Computed values

amorphous In-Zn oxide (In:Zn = 1:2), In atom (neighbours O at 2.03, 2.13, 2.16 and 2.54 Å; nearest metal Zn at 3.02 Å; 1.86 Å from the defect) with the most spin in its sphere at an O vacancy (charge +1; the missing O was bonded to 4 In; nearest metals In at 1.9 Å, In at 2.0 Å, In at 2.5 Å, Zn at 2.9 Å and In at 3.0 Å) / LAK on r²SCAN geometries (remark: not checked against measurements; a learned potential made the glass; it may ionize in a larger cell; the isotropic part lacks core polarization; this form is never the stable one in HSE06) / isotropic hyperfine constant A_iso of ¹¹⁵In 2660 MHz / ¹¹⁵In hyperfine interaction along the principal axis of weakest coupling 2590 MHz / ¹¹⁵In HFCC (intermediate-magnitude principal component) 2591 MHz / largest-magnitude eigenvalue of the In-115 hyperfine matrix 2799 MHz
a-InGaZnO (In:Ga:Zn = 1:3:2), In atom (neighbours O at 2.11, 2.12, 2.18, 2.19, 2.29 and 2.44 Å; nearest metal Ga at 2.97 Å; 2.44 Å from the defect) at an O vacancy (charge +1; the missing O was bonded to 1 In and 3 Ga; nearest metals Ga at 1.6 Å, Ga at 1.8 Å, Ga at 2.3 Å, In at 2.4 Å and Ga at 3.2 Å) / LAK on r²SCAN geometries (remark: not checked against measurements; a learned potential made the glass; the isotropic part lacks core polarization; this form is never the stable one in HSE06) / isotropic hyperfine constant A_iso of ¹¹⁵In -45.7 MHz / ¹¹⁵In hyperfine interaction along the principal axis of weakest coupling -43.4 MHz / ¹¹⁵In HFCC (intermediate-magnitude principal component) -46.1 MHz / largest-magnitude eigenvalue of the In-115 hyperfine matrix -47.6 MHz
a-InGaZnO₄ cooled at a rate of 3 × 10¹² K/s, In atom (neighbours O at 2.04, 2.11, 2.18, 2.21 and 2.23 Å; nearest metal Zn at 3.03 Å; 4.99 Å from the defect) at an O vacancy (charge +1; the missing O was bonded to 3 In; nearest metals In at 2.1 Å, In at 2.2 Å, In at 2.3 Å, Zn at 2.9 Å and Ga at 3.4 Å) / LAK on r²SCAN geometries (remark: not checked against measurements; a learned potential made the glass; the isotropic part lacks core polarization; this form is never the stable one in HSE06) / isotropic hyperfine constant A_iso of ¹¹⁵In 218 MHz / ¹¹⁵In hyperfine interaction along the principal axis of weakest coupling 211 MHz / ¹¹⁵In HFCC (intermediate-magnitude principal component) 212 MHz / largest-magnitude eigenvalue of the In-115 hyperfine matrix 230 MHz
a-In-Zn-O (cation ratio In:Zn = 5:1), In atom (neighbours O at 2.09, 2.13, 2.14, 2.20, 2.26 and 2.47 Å; nearest metal In at 3.01 Å; 3.71 Å from the defect) at interstitial H (charge 0; as H on metal; nearest metals In at 2.0 Å, In at 2.1 Å, Zn at 3.1 Å, In at 3.2 Å and In at 3.5 Å) / LAK on r²SCAN geometries (remark: a learned potential made the glass; the structure isn't a minimum in HSE06; the isotropic part lacks core polarization; this form is never the stable one in HSE06) / isotropic hyperfine constant A_iso of ¹¹⁵In -87.5 MHz / ¹¹⁵In hyperfine interaction along the principal axis of weakest coupling -86.0 MHz / ¹¹⁵In HFCC (intermediate-magnitude principal component) -87.8 MHz / largest-magnitude eigenvalue of the In-115 hyperfine matrix -88.9 MHz
a-InGaZnO (In:Ga:Zn = 5:1:3), In atom (neighbours O at 2.03, 2.05, 2.10 and 2.12 Å; nearest metal In at 3.18 Å; 2.35 Å from the defect) at an O vacancy (charge +1; the missing O was bonded to 4 In; nearest metals In at 2.0 Å, In at 2.3 Å, In at 2.4 Å, In at 2.6 Å and In at 3.7 Å) / HSE06 on r²SCAN geometries (remark: not checked against measurements; a learned potential made the glass; it may ionize in a larger cell; this method's Ga and In couplings were 30 to 70% too small in two measured radicals; the isotropic part lacks core polarization; this form is never the stable one in HSE06) / isotropic hyperfine constant A_iso of ¹¹⁵In 158 MHz / ¹¹⁵In hyperfine interaction along the principal axis of weakest coupling 151 MHz / ¹¹⁵In HFCC (intermediate-magnitude principal component) 153 MHz / largest-magnitude eigenvalue of the In-115 hyperfine matrix 170 MHz
amorphous In-Ga oxide (In:Ga = 1:5), In atom (neighbours O at 2.13, 2.13, 2.14, 2.20, 2.23 and 2.27 Å; nearest metal Ga at 2.99 Å; 2.83 Å from the defect) at interstitial H (charge 0; as H on metal; nearest metals Ga at 2.2 Å, In at 2.8 Å, Ga at 2.8 Å, Ga at 3.0 Å and Ga at 3.1 Å) / HSE06 on r²SCAN geometries (remark: a learned potential made the glass; the structure isn't a minimum in HSE06; this method's Ga and In couplings were 30 to 70% too small in two measured radicals; the isotropic part lacks core polarization; this form is never the stable one in HSE06) / isotropic hyperfine constant A_iso of ¹¹⁵In -52.1 MHz / ¹¹⁵In hyperfine interaction along the principal axis of weakest coupling -51.1 MHz / ¹¹⁵In HFCC (intermediate-magnitude principal component) -51.3 MHz / largest-magnitude eigenvalue of the In-115 hyperfine matrix -53.8 MHz
a-InGaZnO (In:Ga:Zn = 1:1:2), In atom (neighbours O at 2.02, 2.03, 2.09 and 2.13 Å; nearest metal Zn at 3.19 Å; 5.48 Å from the defect) at an O vacancy holding one H (charge 0; as H on metal; the missing O was bonded to 1 Ga and 3 Zn; nearest metals Zn at 1.8 Å, Ga at 1.8 Å, Zn at 2.9 Å, Zn at 3.4 Å and Zn at 3.4 Å) / r2SCAN (remark: not checked against measurements; a learned potential made the glass; this method's Ga and In couplings were 30 to 70% too small in two measured radicals; the isotropic part lacks core polarization; this form is never the stable one in HSE06) / isotropic hyperfine constant A_iso of ¹¹⁵In 44.4 MHz / ¹¹⁵In hyperfine interaction along the principal axis of weakest coupling 42.6 MHz / ¹¹⁵In HFCC (intermediate-magnitude principal component) 42.9 MHz / largest-magnitude eigenvalue of the In-115 hyperfine matrix 47.9 MHz
amorphous In-Zn oxide (In:Zn = 1:5), In atom (neighbours O at 2.09, 2.10, 2.14, 2.20 and 2.57 Å; nearest metal Zn at 2.95 Å; 2.24 Å from the defect) at an O vacancy (charge +1; the missing O was bonded to 3 In; nearest metals In at 2.0 Å, In at 2.0 Å, In at 2.2 Å, Zn at 3.2 Å and Zn at 3.2 Å) / LAK on r²SCAN geometries (remark: not checked against measurements; a learned potential made the glass; it may ionize in a larger cell; the isotropic part lacks core polarization; this form is never the stable one in HSE06) / isotropic hyperfine constant A_iso of ¹¹⁵In 372 MHz / ¹¹⁵In hyperfine interaction along the principal axis of weakest coupling 338 MHz / ¹¹⁵In HFCC (intermediate-magnitude principal component) 345 MHz / largest-magnitude eigenvalue of the In-115 hyperfine matrix 434 MHz
a-In-Zn-O (cation ratio In:Zn = 2:1), In atom (neighbours O at 2.08, 2.10, 2.10, 2.14 and 2.33 Å; nearest metal Zn at 3.13 Å; 2.52 Å from the defect) at an O vacancy (charge +1; the missing O was bonded to 4 In; nearest metals In at 1.7 Å, In at 2.4 Å, In at 2.5 Å, In at 2.8 Å and Zn at 3.6 Å) / r2SCAN (remark: not checked against measurements; a learned potential made the glass; it may ionize in a larger cell; this method's Ga and In couplings were 30 to 70% too small in two measured radicals; the isotropic part lacks core polarization; this form is never the stable one in HSE06) / isotropic hyperfine constant A_iso of ¹¹⁵In 49.0 MHz / ¹¹⁵In hyperfine interaction along the principal axis of weakest coupling 46.8 MHz / ¹¹⁵In HFCC (intermediate-magnitude principal component) 47.0 MHz / largest-magnitude eigenvalue of the In-115 hyperfine matrix 53.2 MHz
a-InGaZnO (In:Ga:Zn = 5:1:6), In atom (neighbours O at 2.13, 2.15, 2.15, 2.20, 2.22 and 2.42 Å; nearest metal Zn at 3.02 Å; 4.27 Å from the defect) at an O vacancy (charge +1; the missing O was bonded to 1 In, 1 Ga and 2 Zn; nearest metals Zn at 1.8 Å, Zn at 1.8 Å, In at 2.6 Å, Ga at 2.9 Å and Zn at 3.5 Å) / HSE06 on r²SCAN geometries (remark: not checked against measurements; a learned potential made the glass; it may ionize in a larger cell; this method's Ga and In couplings were 30 to 70% too small in two measured radicals; the isotropic part lacks core polarization; this form is never the stable one in HSE06) / isotropic hyperfine constant A_iso of ¹¹⁵In 68.1 MHz / ¹¹⁵In hyperfine interaction along the principal axis of weakest coupling 67.7 MHz / ¹¹⁵In HFCC (intermediate-magnitude principal component) 67.8 MHz / largest-magnitude eigenvalue of the In-115 hyperfine matrix 68.8 MHz
amorphous In-Ga-Zn oxide (In:Ga:Zn = 2:3:1), In atom (neighbours O at 2.02, 2.05, 2.06 and 2.13 Å; nearest metal Ga at 3.24 Å; 2.78 Å from the defect) at an O vacancy (charge +1; the missing O was bonded to 2 In and 2 Ga; nearest metals Ga at 1.9 Å, In at 2.3 Å, Ga at 2.5 Å, In at 2.8 Å and In at 3.6 Å) / LAK on r²SCAN geometries (remark: not checked against measurements; a learned potential made the glass; it may ionize in a larger cell; the isotropic part lacks core polarization; this form is never the stable one in HSE06) / isotropic hyperfine constant A_iso of ¹¹⁵In 70.0 MHz / ¹¹⁵In hyperfine interaction along the principal axis of weakest coupling 66.0 MHz / ¹¹⁵In HFCC (intermediate-magnitude principal component) 68.0 MHz / largest-magnitude eigenvalue of the In-115 hyperfine matrix 76.0 MHz
a-In-Ga-O (cation ratio In:Ga = 1:2), In atom (neighbours O at 2.06, 2.11, 2.14, 2.16 and 2.22 Å; nearest metal In at 2.95 Å; 2.22 Å from the defect) at an O vacancy (charge +1; the missing O was bonded to 2 In and 2 Ga; nearest metals Ga at 1.8 Å, In at 2.1 Å, In at 2.2 Å, Ga at 2.5 Å and Ga at 3.8 Å) / HSE06 on r²SCAN geometries (remark: not checked against measurements; a learned potential made the glass; this method's Ga and In couplings were 30 to 70% too small in two measured radicals; the isotropic part lacks core polarization; this form is never the stable one in HSE06) / isotropic hyperfine constant A_iso of ¹¹⁵In 112 MHz / ¹¹⁵In hyperfine interaction along the principal axis of weakest coupling 101 MHz / ¹¹⁵In HFCC (intermediate-magnitude principal component) 102 MHz / largest-magnitude eigenvalue of the In-115 hyperfine matrix 133 MHz
a-InGaZnO (In:Ga:Zn = 10:1:1), In atom (neighbours O at 2.04, 2.06, 2.07 and 2.08 Å; nearest metal Ga at 2.93 Å; 2.25 Å from the defect) at an O vacancy (charge +1; the missing O was bonded to 3 In; nearest metals In at 2.0 Å, In at 2.2 Å, In at 2.3 Å, In at 3.1 Å and In at 3.6 Å) / HSE06 on r²SCAN geometries (remark: not checked against measurements; a learned potential made the glass; it may ionize in a larger cell; this method's Ga and In couplings were 30 to 70% too small in two measured radicals; the isotropic part lacks core polarization; this form is never the stable one in HSE06) / isotropic hyperfine constant A_iso of ¹¹⁵In 379 MHz / ¹¹⁵In hyperfine interaction along the principal axis of weakest coupling 357 MHz / ¹¹⁵In HFCC (intermediate-magnitude principal component) 361 MHz / largest-magnitude eigenvalue of the In-115 hyperfine matrix 419 MHz
a-In-Zn-O (cation ratio In:Zn = 1:3), In atom (neighbours O at 2.10, 2.13, 2.16, 2.20, 2.21 and 2.30 Å; nearest metal Zn at 2.94 Å; 3.99 Å from the defect) at interstitial H (charge 0; as H on metal; nearest metals Zn at 1.6 Å, Zn at 1.7 Å, Zn at 2.8 Å, In at 2.9 Å and Zn at 3.4 Å) / r2SCAN (remark: a learned potential made the glass; the structure isn't a minimum in HSE06; this method's Ga and In couplings were 30 to 70% too small in two measured radicals; the isotropic part lacks core polarization; this form is never the stable one in HSE06) / isotropic hyperfine constant A_iso of ¹¹⁵In -51.2 MHz / ¹¹⁵In hyperfine interaction along the principal axis of weakest coupling -50.6 MHz / ¹¹⁵In HFCC (intermediate-magnitude principal component) -51.2 MHz / largest-magnitude eigenvalue of the In-115 hyperfine matrix -51.9 MHz
a-InGaZnO (In:Ga:Zn = 1:4:1), In atom (neighbours O at 2.04, 2.11, 2.15, 2.18 and 2.22 Å; nearest metal Ga at 2.94 Å; 4.61 Å from the defect) at an O vacancy (charge +1; the missing O was bonded to 1 In and 2 Ga; nearest metals Ga at 1.7 Å, In at 2.2 Å, Ga at 2.7 Å, In at 3.4 Å and Ga at 3.4 Å) / LAK on r²SCAN geometries (remark: not checked against measurements; a learned potential made the glass; the isotropic part lacks core polarization; this form is never the stable one in HSE06) / isotropic hyperfine constant A_iso of ¹¹⁵In 196 MHz / ¹¹⁵In hyperfine interaction along the principal axis of weakest coupling 189 MHz / ¹¹⁵In HFCC (intermediate-magnitude principal component) 190 MHz / largest-magnitude eigenvalue of the In-115 hyperfine matrix 208 MHz
amorphous In2O3, In atom (neighbours O at 2.12, 2.14, 2.18, 2.21, 2.22 and 2.29 Å; nearest metal In at 3.00 Å; 4.63 Å from the defect) at an O vacancy holding one H (charge 0; as H on metal; the missing O was bonded to 3 In; nearest metals In at 1.6 Å, In at 2.1 Å, In at 2.4 Å, In at 3.1 Å and In at 3.8 Å) / LAK on r²SCAN geometries (remark: not checked against measurements; a learned potential made the glass; the isotropic part lacks core polarization; this form is never the stable one in HSE06) / isotropic hyperfine constant A_iso of ¹¹⁵In 83.0 MHz / ¹¹⁵In hyperfine interaction along the principal axis of weakest coupling 78.0 MHz / ¹¹⁵In HFCC (intermediate-magnitude principal component) 78.0 MHz / largest-magnitude eigenvalue of the In-115 hyperfine matrix 93.0 MHz
amorphous In-Ga oxide (In:Ga = 3:1), In atom (neighbours O at 2.05, 2.12, 2.13, 2.14 and 2.20 Å; nearest metal In at 3.12 Å; 2.82 Å from the defect) at an O vacancy (charge +1; the missing O was bonded to 3 In; nearest metals In at 2.1 Å, In at 2.3 Å, In at 2.4 Å, In at 2.8 Å and Ga at 3.7 Å) / LAK on r²SCAN geometries (remark: not checked against measurements; a learned potential made the glass; it may ionize in a larger cell; the isotropic part lacks core polarization; this form is never the stable one in HSE06) / isotropic hyperfine constant A_iso of ¹¹⁵In 122 MHz / ¹¹⁵In hyperfine interaction along the principal axis of weakest coupling 119 MHz / ¹¹⁵In HFCC (intermediate-magnitude principal component) 121 MHz / largest-magnitude eigenvalue of the In-115 hyperfine matrix 127 MHz
a-In-Ga-O (cation ratio In:Ga = 2:1), In atom (neighbours O at 2.11, 2.13, 2.15, 2.17 and 2.26 Å; nearest metal In at 3.16 Å; 4.7 Å from the defect) at an O vacancy (charge +1; the missing O was bonded to 3 In and 1 Ga; nearest metals In at 1.9 Å, In at 2.1 Å, Ga at 2.2 Å, In at 2.7 Å and Ga at 3.3 Å) / r2SCAN (remark: not checked against measurements; a learned potential made the glass; this method's Ga and In couplings were 30 to 70% too small in two measured radicals; the isotropic part lacks core polarization; this form is never the stable one in HSE06) / isotropic hyperfine constant A_iso of ¹¹⁵In 46.9 MHz / ¹¹⁵In hyperfine interaction along the principal axis of weakest coupling 45.5 MHz / ¹¹⁵In HFCC (intermediate-magnitude principal component) 45.7 MHz / largest-magnitude eigenvalue of the In-115 hyperfine matrix 49.5 MHz
a-InGaZnO (In:Ga:Zn = 3:1:2), In atom (neighbours O at 2.08, 2.11, 2.13, 2.20 and 2.34 Å; H at 2.01 Å; nearest metal Zn at 3.12 Å; 2.01 Å from the defect) at an O vacancy holding two H (charge +1; as two H on metals; the missing O was bonded to 2 In, 1 Ga and 1 Zn; nearest metals In at 2.1 Å, In at 2.1 Å, Ga at 2.3 Å, Zn at 2.8 Å and Ga at 3.3 Å) / r2SCAN (remark: a learned potential made the glass; this method's Ga and In couplings were 30 to 70% too small in two measured radicals; the isotropic part lacks core polarization; this form is never the stable one in HSE06) / isotropic hyperfine constant A_iso of ¹¹⁵In -49.8 MHz / ¹¹⁵In hyperfine interaction along the principal axis of weakest coupling -48.0 MHz / ¹¹⁵In HFCC (intermediate-magnitude principal component) -50.1 MHz / largest-magnitude eigenvalue of the In-115 hyperfine matrix -51.3 MHz
amorphous In-Ga-Zn oxide (In:Ga:Zn = 2:1:2), In atom (neighbours O at 2.02, 2.06, 2.07 and 2.21 Å; nearest metal Zn at 3.22 Å; 4.46 Å from the defect) at an O vacancy (charge +1; the missing O was bonded to 1 In and 3 Zn; nearest metals In at 2.2 Å, Zn at 2.2 Å, Zn at 2.3 Å, Zn at 2.5 Å and Zn at 3.7 Å) / HSE06 on r²SCAN geometries (remark: not checked against measurements; a learned potential made the glass; it may ionize in a larger cell; this method's Ga and In couplings were 30 to 70% too small in two measured radicals; the isotropic part lacks core polarization; this form is never the stable one in HSE06) / isotropic hyperfine constant A_iso of ¹¹⁵In 73.6 MHz / ¹¹⁵In hyperfine interaction along the principal axis of weakest coupling 71.1 MHz / ¹¹⁵In HFCC (intermediate-magnitude principal component) 71.3 MHz / largest-magnitude eigenvalue of the In-115 hyperfine matrix 78.5 MHz
a-InGaZnO (In:Ga:Zn = 2:1:1), In atom (neighbours O at 2.13, 2.16, 2.28, 2.29 and 2.39 Å; nearest metal Ga at 3.21 Å; 1.94 Å from the defect) with the most spin in its sphere at an O vacancy (charge +1; the missing O was bonded to 3 In and 1 Ga; nearest metals In at 1.9 Å, In at 2.0 Å, Ga at 2.4 Å, In at 2.8 Å and Zn at 3.3 Å) / HSE06 on r²SCAN geometries (remark: not checked against measurements; a learned potential made the glass; it may ionize in a larger cell; this method's Ga and In couplings were 30 to 70% too small in two measured radicals; the isotropic part lacks core polarization; this form is never the stable one in HSE06) / isotropic hyperfine constant A_iso of ¹¹⁵In 4307 MHz / ¹¹⁵In hyperfine interaction along the principal axis of weakest coupling 4237 MHz / ¹¹⁵In HFCC (intermediate-magnitude principal component) 4238 MHz / largest-magnitude eigenvalue of the In-115 hyperfine matrix 4447 MHz
a-In-Ga-O (cation ratio In:Ga = 1:1), In atom (neighbours O at 2.04, 2.06, 2.13, 2.18 and 2.27 Å; nearest metal Ga at 3.01 Å; 5.11 Å from the defect) at an O vacancy (charge +1; the missing O was bonded to 2 In and 1 Ga; nearest metals In at 2.0 Å, Ga at 3.1 Å, In at 3.1 Å, Ga at 3.2 Å and Ga at 3.2 Å) / LAK on r²SCAN geometries (remark: not checked against measurements; a learned potential made the glass; the isotropic part lacks core polarization; this form is never the stable one in HSE06) / isotropic hyperfine constant A_iso of ¹¹⁵In 114 MHz / ¹¹⁵In hyperfine interaction along the principal axis of weakest coupling 110 MHz / ¹¹⁵In HFCC (intermediate-magnitude principal component) 111 MHz / largest-magnitude eigenvalue of the In-115 hyperfine matrix 120 MHz
a-InGaZnO (In:Ga:Zn = 4:1:1), In atom (neighbours O at 2.11, 2.15, 2.16, 2.17 and 2.20 Å; nearest metal Ga at 3.22 Å; 6.38 Å from the defect) at an O vacancy holding one H (charge 0; as H on metal; the missing O was bonded to 2 In, 1 Ga and 1 Zn; nearest metals Zn at 2.0 Å, In at 2.3 Å, In at 2.3 Å, Ga at 2.3 Å and Ga at 3.3 Å) / LAK on r²SCAN geometries (remark: not checked against measurements; a learned potential made the glass; it may ionize in a larger cell; the isotropic part lacks core polarization; this form is never the stable one in HSE06) / isotropic hyperfine constant A_iso of ¹¹⁵In 110 MHz / ¹¹⁵In hyperfine interaction along the principal axis of weakest coupling 108 MHz / ¹¹⁵In HFCC (intermediate-magnitude principal component) 108 MHz / largest-magnitude eigenvalue of the In-115 hyperfine matrix 115 MHz
a-InGaZnO (In:Ga:Zn = 3:1:1), In atom (neighbours O at 2.07, 2.07, 2.16, 2.19 and 2.37 Å; nearest metal In at 3.31 Å; 2.62 Å from the defect) at an O vacancy (charge +1; the missing O was bonded to 4 In; nearest metals In at 2.1 Å, In at 2.2 Å, In at 2.6 Å, In at 2.6 Å and In at 3.7 Å) / HSE06 on r²SCAN geometries (remark: not checked against measurements; a learned potential made the glass; it may ionize in a larger cell; this method's Ga and In couplings were 30 to 70% too small in two measured radicals; the isotropic part lacks core polarization; this form is never the stable one in HSE06) / isotropic hyperfine constant A_iso of ¹¹⁵In 146 MHz / ¹¹⁵In hyperfine interaction along the principal axis of weakest coupling 143 MHz / ¹¹⁵In HFCC (intermediate-magnitude principal component) 144 MHz / largest-magnitude eigenvalue of the In-115 hyperfine matrix 151 MHz